Simulation summary

ZrN in P63/mmc, -0.5% uniaxial strain along [0001] | GGA-PBEsol | lowest Γ-point phonon frequency excluding acoustic modes (imaginary reported as negative) 127.3 cm-1
RuNiAl2 in P4/mmm, +4.5% shear strain between [100] and [001] | MACE-MPA-0 (machine-learned potential) | lowest Γ-point phonon frequency excluding acoustic modes (imaginary reported as negative) 147.8 cm-1
monoclinic In2GaSb2Bi in Cm | revPBE+D3(BJ) (remark: doubtful: the pseudopotential, basis or grid may have caused an error) | lowest Γ-point phonon frequency excluding acoustic modes (imaginary reported as negative) 27.67 cm-1
orthorhombic Co5RuTaTi in Pmm2 | MACE-MPA-0 (machine-learned potential) | lowest Γ-point phonon frequency excluding acoustic modes (imaginary reported as negative) 99.14 cm-1